Computed values

Within HISS, the (H_i–Sc_Hf) defect complex in HfZrO4 (Pc) (spin-polarized, total moment 1 μB at charge state +1 and 0 μB at charge state 0, not the lowest-energy structure but a metastable one at charge state +1) (remark: such values missed their lab check) is found to have an emission bandwidth at 0 K for electron capture by a center of charge +1 of 0.59 eV.
Within HISS, the (H_i–v_Hf) defect complex in baddeleyite-type HfO2 (μ_tot(q = 0) = 1 μB, μ_tot(q = -1) = 0 μB) (remark: such values missed their lab check) is found to have an emission bandwidth at 0 K for electron capture by a center of charge 0 of 0.61 eV.
A Cu_Al center in rhombohedral LaAlO3 (R-3c) (μ_tot(q = -1) = 1 μB, μ_tot(q = -2) = 0 μB) was studied in HSE06 (remark: such values missed their lab check), where its PL FWHM (0 K, hole capture, initial charge -2) equals 0.50 eV.
Within r2SCAN, a Tc_Mg center in MgO (μ_tot(q = +2) = 3 μB, μ_tot(q = +1) = 2 μB) (remark: such values missed their lab check) is found to have an emission bandwidth at 0 K for electron capture by a center of charge +2 of 0.70 eV and a PL FWHM (0 K, hole capture, initial charge +1) of 0.70 eV.